Simulation summary

[DFT-r2SCAN] Hf₃As₃Te (100) (space group #217) (remark: on (100), next to Hf): CO₂ dissociation barrier starting from the gas-phase molecule at the r2SCAN level = 0.44 eV, energy barrier for CO₂ dissociation from the molecularly adsorbed state (r²SCAN) = 0.77 eV, r2SCAN transition-state energy for CO₂ dissociation = 0.44 eV, r2SCAN energy of CO₂ fragments coadsorbed on neighboring sites = -0.13 eV
[DFT-r2SCAN] Rh₃In₅GaTe (100) (space group #42) (remark: on (100), C next to Rh, O to Ga and In): CO₂ dissociation barrier starting from the gas-phase molecule at the r2SCAN level = 0.43 eV, energy barrier for CO₂ dissociation from the molecularly adsorbed state (r²SCAN) = 0.69 eV, r2SCAN transition-state energy for CO₂ dissociation = 0.43 eV, r2SCAN energy of CO₂ fragments coadsorbed on neighboring sites = -0.65 eV
[DFT-r2SCAN] Pd₃B (112̄0) (space group #182) (remark: on (11−20), next to Pd): CO₂ dissociation barrier starting from the gas-phase molecule at the r2SCAN level = 1.83 eV, energy barrier for CO₂ dissociation from the molecularly adsorbed state (r²SCAN) = 2.05 eV, r2SCAN transition-state energy for CO₂ dissociation = 1.83 eV, r2SCAN energy of CO₂ fragments coadsorbed on neighboring sites = 0.74 eV
[DFT-r2SCAN] Ba₂Pd₃PtTl₂In₂ (112̄) (space group #6) (remark: on the second side of (11−2), C next to Ba, Pd and Pt, O to Ba, In and Pd): CO₂ dissociation barrier starting from the gas-phase molecule at the r2SCAN level = 0.03 eV, energy barrier for CO₂ dissociation from the molecularly adsorbed state (r²SCAN) = 1.14 eV, r2SCAN transition-state energy for CO₂ dissociation = 0.03 eV